Calculated properties

formula, space group, system, functional, remark, result, measured
La-doped polar orthorhombic HfO₂ (Pca2₁) with La on 6.25% of cation sites and charge-compensating vacancies on 1.56% of O sites, -, "in-plane cell vectors of the polar phase's (001) plane scaled by +3% biaxial strain, own orientation of lowest energy, one special quasi-random Hf₃₀La₂O₆₃ cell", r²SCAN, not checked against measurements, calculated energy gap (counting any defect levels) 4.3 eV, -
shorted capacitor of tetragonal (P4mm) BaTiO3 (001) between Ru(0001) electrodes, -, "11 cation planes thick, ending in BaO, hcp Ru strained to fit the film, single domain, planes counted from the interface that the polarization points away from", r2SCAN+rVV10, not checked against measurements; an interface reacted, out-of-plane polar displacement of cations relative to anions in cation layer 7 0.14 angstrom; out-of-plane polar displacement of cations relative to anions in cation layer 8 0.15 angstrom; out-of-plane polar displacement of cations relative to anions in cation layer 9 0.14 angstrom; out-of-plane polar displacement of cations relative to anions in cation layer 10 0.14 angstrom; out-of-plane polar displacement of cations relative to anions in cation layer 11 0.17 angstrom, -
dimolybdenum carbide, Pbcn, "Auᵢ migration, lattice constants a < c < b", optB86b-vdW on r2SCAN geometries, not checked against measurements, "activation energy for migration in the [001] direction 0.68 eV; upper-bound migration barrier for diffusion in the (010) plane 2.17 eV; upper bound on the migration barrier for three-dimensional diffusion 2.45 eV; transition-state solution energy of Au, highest saddle, vs. elemental bulk Au 7.35 eV", -
α-alumina, R3̄c, "Si substitutional on Al next to a C substitutional on O (Si_Al–C_O), charge 0, spin 1/2, about C1 symmetry, nucleus: O with 4 Al at 1.85 to 1.97 Å, 2.74 Å from the atom with the most spin", PBEsol on HSE06 geometries, -, ¹⁷O Fermi contact term -22.3 MHz; electron–nuclear dipolar coupling constant T for ¹⁷O (A∥ = A_iso + 2T) -5.75 MHz; nuclear quadrupole coupling constant of ¹⁷O 2.16 MHz; net unpaired spin inside the atomic Voronoi polyhedron 0.040 electrons, -
amorphous indium gallium zinc oxide with an atomic ratio of In:Ga:Zn = 1:3:6, -, "Ga atom (bonded to 4 O; 3.42 Å from the defect) at an O vacancy holding one H (charge +1; as H on metal; the missing O was bonded to 1 Ga and 3 Zn; nearest metals Ga at 1.8 Å, Zn at 2.0 Å, Zn at 2.3 Å, Zn at 2.8 Å and Ga at 3.4 Å)", r²SCAN, "such values missed their lab check; a learned potential made the glass; the sign means little, as η is near 1", ⁷¹Ga quadrupolar coupling constant C_Q -7.6 MHz; electric-field-gradient (EFG) asymmetry η 0.99, -
rock-salt ZnO co-doped with 4.17 at.% Na and 4.17 at.% In (cation basis), -, "fully relaxed, single Zn₄₄Na₂In₂O₄₈ SQS", r2SCAN+rVV10, -, effective coordination number (ECN) of O 5.9; mean O bond length 2.135 angstrom, -
amorphous In-Zn oxide (In:Zn = 2:1), -, "O atom (bonded to 4 In at 2.08 to 2.33 Å), defect-free, quenched sample 4", r2SCAN with semicore states, such values missed their lab check; a learned potential made the glass, C_Q(¹⁷O) 1.79 MHz, -
vanadium aluminum carbide, P6₃/mmc, interstitial Ge atom (Geᵢ), RPBE on r2SCAN geometries, not checked against measurements, solution energy of Ge relative to bulk Ge 3.45 eV, -
"dried amorphous SiO2, with strained, exposed Si and 1.4 free OH per nm²", -, "surface Si atom (bonded to 4 O, and to Cl of the adsorbate; 1.1 Å below the adsorbate-free surface's top heavy atom) beside intact adsorbed HfCp2Cl2, coverage 0.69 per nm²", PBEsol ΔSCF on r2SCAN+rVV10 geometries, "its lab check passed, but had no case like this; one small patch, and a learned potential made the glass; the surface is metastable, as it has a lower form", "Si 2p3/2 BE (vs. E_vac of the adsorbate-free surface, one-point calibration to experiment) 108.84 eV; E_B(Si 2p3/2) − E_B(substrate Si 2p3/2) 0.27 eV", -
"tungsten (110) surface, bare before adsorption, with 1.2 × 10¹⁴ S atoms/cm² adsorbed", -, simulation cell with a 0.85 nm² cross-section parallel to the surface, RPBE//r2SCAN+rVV10, r2SCAN+rVV10 missed its lab check on level shifts, work function Φ 4.65 eV; work function change upon surface modification 0.01 eV, -
zinc-blende indium antimonide, F4̄3m, Cd substitutional on In (Cd_In), HSE06 + a hydrogenic model with r2SCAN's band mass, "an unsure finite-size correction; spin-orbit coupling matters here, and is left out; this method missed its lab check", acceptor ionization energy (0/-1) 0.02 eV; E_CBM - E(0/-1) 0.35 eV, "InSb (F-43m): defect level above the valence band 10 meV (for Cd, acceptor, approximate value); InSb (zincblende, F-43m): defect level above the valence band 9.86 meV (for Cd, acceptor)"
"clean, dimerized Si₀.₅Ge₀.₅(100) with p(2x2) dimer buckling", -, "C atom (in CH3AlCl; bonded to 3 H and Al) of reacted AlMe2Cl (split into CH3AlCl (on Ge and Si) and CH3 (on Si)), adsorbate coverage of 0.82 per nm²", r2SCAN ΔSCF on r2SCAN+rVV10 geometries, "its lab check passed, but had no case like this; one random arrangement of the alloy; other products may be lower", "C 1s BE (vs. E_vac of the adsorbate-free surface, one-point calibration to experiment) 288.88 eV", -
uncovered (0001) face of titanium, -, "O atom (bonded to 3 Ti of the surface) of reacted acetylacetone (enol) (split into C5H7O (on Ti), O (on Ti) and H (on Ti)), adsorbate coverage of 0.84 per nm²", r2SCAN ΔSCF on r2SCAN+rVV10 geometries, "its lab check passed, but had no case like this; other products may be lower", "O 1s binding energy (referenced to the Fermi level, calibrated to one measured line) 530.22 eV", -
polar orthorhombic Hf₀.₅Zr₀.₅O₂(111) thin film (space group Pca2_1) with iridium (111) top and bottom electrodes shorted together, -, "6 cation planes thick, ordered alloy, fcc Ir strained to fit the film, abrupt single-domain model, polarization counted from cubic fluorite, with 1/2 O removed and 1/2 F added for each outermost cation at its top interface, polarized away from the top interface", LDA on r2SCAN+rVV10 geometries, the same calculation in HSE06 missed its lab check, n-type SBH (polarization away from the interface) 1.49 eV; φ_Bn at the interface where P points from the film into the electrode 1.88 eV; hole barrier Φ_h at the interface with negative bound polarization charge 2.46 eV; hole SBH at the interface on the head side of the polarization vector 2.07 eV, -
amorphous-phase AlN, -, "reaction Al-N + CH3OH → Al-OCH3 + H-N of one molecule with one Al-N bond, one typical site: 1.92 Å bond, attacked Al with 4 N neighbors, leaving N with 4 Al neighbors, angles to the bond 102°, 106° and 124°", r2SCAN+rVV10, this method missed its lab check on reaction energies; a learned potential made the glass; other bonds change too; the search is unsure in glasses with a metal; the molecule falls apart with no barrier; the attacked bond doesn't fully break, "ΔG_rxn (25 °C, each gas at 1 bar) 5.32 eV; ΔG_rxn (400 °C, each gas at 1 bar) 6.13 eV; ΔG_rxn (900 °C, each gas at 1 bar) 7.17 eV", -
Y diffusion along the coincidence interface of Rh(111) with O-terminated α-quartz SiO2(0001), -, "matched at 13:4 surface cells, rotated by 13.9°, SiO2 strained by -1.5% and -1.5%", RPBE, the same calculation in r2SCAN missed its lab check; an idealized interface, activation energy for diffusion along [1̄01] (including any defect formation energy) 3.38 eV; activation energy for diffusion along [12̄1] (including any defect formation energy) 3.38 eV, -